HSE06 gives an O vacancy with 2 N in place of 2 O beside it near the interface of amorphous HfO2 on amorphous SiO2 (1.2 Å into the amorphous HfO2 from interface 1) (remark: one site in one model; a nearby site is lower; a lower state of another sort isn't counted; a lower structure may be missing; not checked against measurements) a passivation reaction energy (negative if exothermic) exchanging atoms with N2 molecules and O2 molecules (Fermi level at mid-gap of amorphous HfO2) of 7.18 eV.